First-principles data

A Zn atom (bonded to 4 O; 3.97 Å from the defect) at an O vacancy (charge 0; the missing O was bonded to 2 Ga and 1 Zn; nearest metals Ga at 1.5 Å, Ga at 1.6 Å, Zn at 1.9 Å, Zn at 3.1 Å and Ga at 3.7 Å) in low-density amorphous InGaZnO4 (5.24 g/cm³) was studied in r2SCAN (remark: such values missed their lab check; a learned potential made the glass), where its quadrupole coupling C_Q of ⁶⁷Zn equals 15.4 MHz and its field-gradient asymmetry η equals 0.84.
Within r²SCAN+rVV10, a Cl atom (bonded to 3 Ir of the surface; one of 2 alike) of the adsorbed product of the step SiH2Cl* → SiH2* + Cl* (earlier: SiH2Cl2 dissociates at its bond to Cl) on clean Ir(111) surface (adsorbed at an areal density of 0.98/nm²) (remark: one H had left the Si atom beforehand, which the equation doesn't show; the product may have lower forms) is found to have a shortest bond length Cl-Ir (to the surface) of 2.48 Å, a longest bond length Cl-Ir (to the surface) of 2.54 Å and a height above the adsorbate-free surface's top heavy atom of 1.9 Å.
dissociation of adsorbed SiCl2I2 into adsorbed SiCl2I and an adsorbed I atom on Si-terminated IrSi(011) (axes b < a < c) was studied in RPBE//rev-vdW-DF2 (remark: DFT didn't follow the whole path; the reactant is unbound in this method, so this means little), where its activation barrier from the adsorbed reactant equals 0.19 eV.
Within r²SCAN+rVV10//rev-vdW-DF2, *SiHF → *SiF + *H over Mo(321) (remark: the same calculation in rev-vdW-DF2 missed its lab check) is found to have an activation barrier from the adsorbed reactant of 0.02 eV.
the gas-phase electron-impact dissociative ionization As(CF3)2 + e⁻ → As(CF3)⁺ (rearranged) + CF3 + 2e⁻ was studied in r²SCAN-D4//ωB97X-D3(BJ) (remark: not checked against measurements), where its thermochemical threshold energy at 0 K equals 10.88 eV.
Phosphorus substituting for oxygen in rhombohedral yttrium oxyfluoride in R-3m (atoms exchanged with reservoirs of the pure elements) was studied in HSE06 (remark: not checked against measurements), where its formation energy with Fermi level in mid gap equals 8.48 eV, its most stable charge with Fermi level in mid gap equals 1 e, its formation energy with Fermi level at valence band top (charge +3) equals -0.91 eV, its formation energy with Fermi level at valence band top (charge +1) equals 5.17 eV and its formation energy with Fermi level at valence band top (charge -1) equals 12.00 eV.
Within r2SCAN, Cl migration by the interstitial mechanism in NiSi in Pnma (at rest Cl takes a site of Si and pushes that atom out) (remark: not checked against measurements; the small cell strains the interstitial, raising its energy; the small cell strains the saddle, raising its energy; an unconverged hop may be higher; a lower path may have been missed; reaching this path from the most stable site may cost more) is found to have a migration barrier for diffusion within the (001) plane (without zero-point energy) of 1.65 eV and a migration barrier for diffusion within the (001) plane (with zero-point energy) of 1.67 eV.
MeOH adsorbed on bare θ-TaN(0001), ending in Ta (coverage 1.12 per nm², reacted: split into CH3O (on Ta) and H (on Ta), 1 O-H bond opened) was studied in r²SCAN+rVV10 (remark: this method missed its lab check; the surface is metastable, as it has a lower form; other products may be lower), where its reactive adsorption energy from the gas (negative if exothermic) equals -3.88 eV.